Computed values

monoclinic Se8Ti5 (#12), substitutional Br on the Se site (site 3 of 3), 1 in 16
functional: GFN1-xTB (tight binding)
remark: doubtful: it relaxed to a cell whose proportions differ from the given one's by over 8%
electronic DOS in a window of about ±0.4 eV centered on the Fermi energy: 2.541 states/eV per atom

tetragonal Ni2SnU2 (#127)
functional: DFT-r2SCAN
magnetization M: 0.42 Bohr magnetons per atom

tetragonal Au2PtZn (#123), neutral Zn on the Pt site, 32-atom cell, from the pure elements
functional: DFT-r2SCAN
remark: doubtful
formation energy: 0.40 eV

orthorhombic CoFe2Mn3 (#35), (010)-oriented surface, 5.9 Å film
functional: DFT-r2SCAN
surface energy per unit area: 1.79 J/m2

A15 InNb3, substitutional Re on the Nb site, 1 in 24
functional: DFT-PBEsol
substitution energy: 0.18 eV

tetragonal Nb2Rh9Sc (#123), neutral Nb on the Sc site, 48-atom cell
functional: BEEF-vdW
electronic DOS in a window of about ±0.4 eV centered on the Fermi energy: 0.770 states/eV per atom

tetragonal RuV4W (#123), (110)-oriented surface, 8.4 Å film
functional: DFT-r2SCAN
electronic DOS in a window of about ±0.2 eV centered on the Fermi energy: 0.956 states/eV per atom

orthorhombic As3BiNb4Sc4 (#38)
functional: SevenNet-l3i5 (machine-learned potential)
average volume per atom: 20.0 A^3/atom

Rh3Ni (Pmmm)
functional: DFT-r2SCAN
heat of formation: 0.05 eV per atom

tetragonal MoNi2Ru2 (#107), (110)-oriented surface, 5.5 Å film
functional: r2SCAN+rVV10
electronic DOS in a window of about ±0.2 eV centered on the Fermi energy: 1.208 states/eV per atom

monoclinic ordered Sc0.375Ga0.125Al0.5N (#8), substitutional Ti on the Sc site (site 1 of 3), 1 in 6
functional: SCAN+rVV10
total spin magnetic moment of the cell: 0.999 μB
highest spin moment of any atom: 0.765 μB

rhombohedral IrO12Sc6 (#148)
functional: DFT-HSE06
lattice parameter a: 9.226 Å
unit cell dimension c: 8.709 Å

tetragonal Ba3O7Ru2 (#139), neutral vacant Ru site, 24-atom cell
functional: DFT-r2SCAN
average outward displacement of the defect's nearest neighbors: 0.203 Å
largest displacement of a host atom: 0.364 Å

rhombohedral Hf2S6V (#148), freestanding sheet, 1 layer
functional: rVV10
heat of formation: -1.31 eV per atom

tetragonal Ni3Pt (#139), (100)-oriented surface, 7.2 Å film
functional: DFT-HSE06
calculated band-gap energy: 0.00 eV

monoclinic ordered In0.25Ga0.75P0.75Sb0.25 (#8)
functional: DFT-r2SCAN
average volume per atom: 23.7 A^3/atom